* Zr2TaSiC4(11-20) [P3m1, #156], 6.8 Å film: HSE06 hybrid DFT calculated smallest direct gap 0.463 eV
* Rb2H2Te [C2/c, #15]: HSE06 hybrid DFT calculated smallest direct gap 3.931 eV